Simulation summary

formula, case, method, result
Mg substituting for Al at the Σ5 (310)[001] symmetric tilt grain boundary in L12 Al3Sc, 1.89 solute atoms per nm², r²SCAN, minimum Mg–Al separation 2.78 Å; minimum Mg–Sc separation 2.99 Å; extra boundary-normal displacement of the grains compared with the clean boundary (positive = expansion) 0.04 Å
Mg_Ru substitution at the Σ3 (111)[1-10] STGB in CsCl-type RuAl, 3.24 solute atoms/nm², r²SCAN, minimum Mg–Al separation 2.66 Å; minimum Mg–Ru separation 2.83 Å; Mg solute Bader net charge 1.59 e; extra boundary-normal displacement of the grains compared with the clean boundary (positive = expansion) 0.11 Å